DFT results

The (11-20) face of EuGe2-type calcium disilicide (space group P-3m1, trigonal) (5.8 Å film) was studied in PBEsol, where its electron work function equals 4.1 eV.

The (11-20) surface of InGaPAs (space group R3m) (8.3 Å film) was studied in PBE+D3, where its electron affinity equals 3.9 eV.

Measurements on bulk RhSc (CsCl type, Pm-3m) find a band gap of 0 eV (a metal, no gap). The (110) face of CsCl-type RhSc (11.3 Å film) was studied in rVV10, where its calculated bandgap energy equals 0.0 eV.

Within PBE, the (11-20) surface of LaLuO3 (space group P3m1) (3.8 Å film) is found to have an ionisation energy of 4.6 eV.

hexagonal cesium magnesium chloride was studied in r2SCAN (remark: doubtful: it includes the strain energy of another functional's geometry), where its ΔE_f equals -2.3 eV per atom.

Within PET-MAD-S 1.6 (machine-learned potential), Ge3Sn2Si3 (space group Cm) is found to have a cell volume per atom of 26 Å^3/atom.

Within r2SCAN+rVV10, HfGeSi4N8 (space group R3m, rhombohedral) is found to have an electron effective mass m* of 0.34 m₀.

Within PET-MAD-S 1.6 (machine-learned potential), a neutral silicon vacancy (site 4 of 4) in Ge2Si (space group P3m1, trigonal) (36-atom cell, Si-rich) is found to have an energy of formation of 2.7 eV.